DFT results

TaCuAl in P4/nmm, tetragonal; WC; density of states within about 0.2 eV of the Fermi level: 0.529 states/eV per atom
VIr in P2$_{1}$/m, monoclinic, lattice fixed to that of NbIr; PBEsol; density of states within about 0.2 eV of the Fermi level: 1.061 states/eV per atom; mean Fermi velocity: 2.856 10⁵ m/s; Drude plasma energy (mean over directions): 4.206 eV; resistivity times mean free path, ρλ (mean over directions): 9.698 10⁻¹⁶ Ω m²
MgHfNiZn in F$\bar{4}$3m, cubic, lattice fixed to that of MgHfPtZn; LDA; density of states within about 0.2 eV of the Fermi level: 0.574 states/eV per atom; mean Fermi velocity: 4.027 10⁵ m/s; largest spin moment on one atom: 0.000 μB
AgCuSn in I4/mmm, tetragonal; LDA; density of states within about 0.2 eV of the Fermi level: 0.310 states/eV per atom; shear modulus (Hill average): 22.44 GPa; Young's modulus (Hill average): 62.68 GPa; elastic constant C11: 136.0 GPa; elastic constant C12: 62.15 GPa; elastic constant C13: 89.17 GPa
CaCrMnP$_{2}$ in I$\bar{4}$m2, tetragonal, ε$_{biax}$ = -3% in the (100) plane; HSE06; density of states within about 0.2 eV of the Fermi level: 0.315 states/eV per atom; spin polarisation near the Fermi level: 25.80 %; largest spin moment on one atom: 3.770 μB; energy relative to the unstrained cell: 11.33 meV/atom; mean in-plane stress, positive in tension: -3.423 GPa
L12 MnNi$_{3}$ in Pm$\bar{3}$m, cubic, uniaxial strain ε = -1% along [001]; TM; density of states within about 0.2 eV of the Fermi level: 0.757 states/eV per atom; mean Fermi velocity: 3.254 10⁵ m/s; spin polarisation near the Fermi level: 9.82 %; largest spin moment on one atom: 3.296 μB; energy relative to the unstrained cell: 0.571 meV/atom; uniaxial stress, positive in tension: -1.393 GPa [experiment: unstrained MnNi3 (Pm-3m): ordered moment = 3.18 μB (powder, for Mn, ordered, W = 0.905, neutron diffraction)]
CoNi5 in P-62m; PBEsol; density of states within about 0.2 eV of the Fermi level: 1.488 states/eV per atom; spin polarisation near the Fermi level: -78.76 %; shear modulus (Hill average): 95.48 GPa; Young's modulus (Hill average): 251.9 GPa; elastic constant C11: 382.6 GPa; elastic constant C12: 171.4 GPa
Ni2AuGa in Fm-3m; AM05; density of states within about 0.2 eV of the Fermi level: 0.568 states/eV per atom; mean Fermi velocity: 5.518 10⁵ m/s
ordered Al$_{0.5}$Ga$_{0.5}$ in P$\bar{6}$m2, hexagonal, lattice fixed to that of MgGa; vdW-DF3-opt1; density of states within about 0.2 eV of the Fermi level: 0.440 states/eV per atom; mean Fermi velocity: 14.31 10⁵ m/s
TiMoRu$_{3}$Co$_{3}$ in P$\bar{4}$m2, tetragonal; PBEsol; density of states within about 0.2 eV of the Fermi level: 1.045 states/eV per atom; shear modulus (Hill average): 134.8 GPa; Young's modulus (Hill average): 347.9 GPa; elastic constant C11: 392.2 GPa; elastic constant C12: 222.9 GPa; elastic constant C13: 220.8 GPa
TaBTe in R$\bar{3}$m, rhombohedral; LDA (VWN); density of states within about 0.2 eV of the Fermi level: 0.161 states/eV per atom
Pd$_{2}$B in C2/m, monoclinic, lattice fixed to that of Ni$_{2}$B; PBEsol; density of states within about 0.2 eV of the Fermi level: 0.231 states/eV per atom; Drude plasma energy (mean over directions): 6.251 eV; resistivity times mean free path, ρλ (mean over directions): 10.06 10⁻¹⁶ Ω m²
CaPtCN in P4/nmm, tetragonal, lattice fixed to that of CaNiCN; LDA; density of states within about 0.2 eV of the Fermi level: 0.181 states/eV per atom
PdPtGe in P4/nmm, tetragonal, lattice fixed to that of PdNiGe; MS-PBEl; density of states within about 0.2 eV of the Fermi level: 0.138 states/eV per atom
ordered Mo$_{0.625}$W$_{0.375}$ in Cmmm, orthorhombic; MS-PBEl; density of states within about 0.2 eV of the Fermi level: 0.470 states/eV per atom
CaVSb$_{2}$ in R3m, rhombohedral; optB86b-vdW; density of states within about 0.2 eV of the Fermi level: 0.890 states/eV per atom; mean Fermi velocity: 2.621 10⁵ m/s; spin polarisation near the Fermi level: 64.71 %; largest spin moment on one atom: 1.741 μB
La$_{2}$AgCu in Fm$\bar{3}$m, cubic; r2SCAN; density of states within about 0.2 eV of the Fermi level: 0.823 states/eV per atom; mean Fermi velocity: 4.362 10⁵ m/s
ScZrSnC in P$\bar{6}$m2, hexagonal; BEEF-vdW; density of states within about 0.2 eV of the Fermi level: 0.344 states/eV per atom
Hf$_{3}$Fe$_{2}$Ni in P4/mmm, tetragonal, +3% axial strain along [100] at fixed cross-section; PBEsol; density of states within about 0.2 eV of the Fermi level: 0.870 states/eV per atom; uniaxial stress, positive in tension: 8.118 GPa
Ta8Pd in I4/mmm; optB88-vdW; density of states within about 0.2 eV of the Fermi level: 0.752 states/eV per atom
BaCa$_{2}$Al in P4/mmm, tetragonal, lattice fixed to that of BaCa$_{2}$Mg; r2SCAN+SOC (remark: doubtful); density of states within about 0.2 eV of the Fermi level: 1.091 states/eV per atom
AuAg2 in C2/m, -2.25% biaxial strain in the (001) plane, other dimensions held; PBEsol; density of states within about 0.2 eV of the Fermi level: 0.258 states/eV per atom; energy relative to the unstrained cell: 17.03 meV/atom; mean in-plane stress, positive in tension: -7.796 GPa
ordered Ta$_{0.5}$Nb$_{0.5}$Al$_{2}$ in F$\bar{4}$3m, cubic, lattice fixed to that of ZrNbAl$_{4}$; HSE06; density of states within about 0.2 eV of the Fermi level: 0.578 states/eV per atom
La$_{2}$YCd in P4/mmm, tetragonal; LDA (remark: doubtful); density of states within about 0.2 eV of the Fermi level: 1.464 states/eV per atom
Hf$_{2}$CrIn in P4/mmm, tetragonal, +2.4% axial strain along [100] at fixed cross-section; OFR2; density of states within about 0.2 eV of the Fermi level: 0.669 states/eV per atom; mean Fermi velocity: 3.174 10⁵ m/s; energy relative to the unstrained cell: 6.599 meV/atom; uniaxial stress, positive in tension: 4.827 GPa
YAu$_{2}$Al$_{3}$ in P6/mmm, hexagonal; r2SCAN; density of states within about 0.2 eV of the Fermi level: 0.246 states/eV per atom; Drude plasma energy (mean over directions): 5.512 eV; Drude plasma energy (in the basal plane): 5.653 eV; Drude plasma energy (along c): 5.217 eV; resistivity times mean free path, ρλ (mean over directions): 15.54 10⁻¹⁶ Ω m²; resistivity times mean free path, ρλ (in the basal plane): 14.38 10⁻¹⁶ Ω m²
HfNiCuSi$_{2}$ in I$\bar{4}$m2, tetragonal; LAK; density of states within about 0.2 eV of the Fermi level: 0.240 states/eV per atom
In2Se in P-3m1, on the lattice of In2Te; WC; density of states within about 0.2 eV of the Fermi level: 0.238 states/eV per atom; mean Fermi velocity: 5.839 10⁵ m/s
MgSc$_{3}$Mn$_{2}$ in P4/mmm, tetragonal, lattice fixed to that of MgSc$_{3}$Ru$_{2}$; r2SCAN; density of states within about 0.2 eV of the Fermi level: 1.130 states/eV per atom; spin polarisation near the Fermi level: -40.97 %; largest spin moment on one atom: 3.690 μB
Sc$_{2}$PdSi$_{2}$ in P4/mbm, tetragonal; WC; density of states within about 0.2 eV of the Fermi level: 0.570 states/eV per atom
Si2CGe in P-4m2, -1.5% uniaxial strain along [100]; optB88-vdW; density of states within about 0.2 eV of the Fermi level: 0.063 states/eV per atom
Pt$_{4}$NbV$_{3}$ in I4/mmm, tetragonal; PBEsol; density of states within about 0.2 eV of the Fermi level: 0.661 states/eV per atom